Computed values

Crystal & Space group & System & Theory & Remark & Result \\
\hline
ordered Hf0.5Zr0.5O2 & Pc, no. 7 & S_O defect, O site, CN = 1 Hf + 2 Zr, ⟨d⟩ = 2.11 Å, M = 0 μB (q = 0) and 1 μB (q = -1), metastable geometry for q = 0 & DD-r2SCAN & - & configuration-coordinate difference ΔQ between the q = 0 and q = -1 equilibrium geometries 1.99 amu^½ Å; largest shift in atomic position between the relaxed 0 and -1 charge states 0.18 Å \\
interstitial H near the interface of SiO2 on Ge(001) & - & 5.6 Å into the amorphous SiO2 from interface 2, bonded to 1 O at charge +1, bonded to 1 Si at charge -1 & HSE06 & one site in one model; one charge is only metastable; its depth differs with its charge; this method missed its lab check; includes rebonding & configuration-coordinate difference ΔQ between the +1 and -1 charge states 9.3 amu^½ Å \\
4H-silicon carbide & - & P_Si–V_Si center, Si_h–Si_k site pair, M(q = -2) = 1 μ_B, M(q = -3) = 0 μ_B & HSE06 & - & configuration-coordinate difference ΔQ between the q = -2 and q = -3 equilibrium geometries 0.72 amu^½ Å; largest shift in atomic position between the relaxed -2 and -3 charge states 0.07 Å \\
beta-Si3N4 & P63/m & interstitial O next to interstitial O, net spin 0 μB at charge 0 and 1 μB at charge -1, in a metastable form at charge 0 & HSE06 & - & configuration-coordinate difference ΔQ between the q = 0 and q = -1 equilibrium geometries 2.06 amu^½ Å; largest shift in atomic position between the relaxed 0 and -1 charge states 0.28 Å \\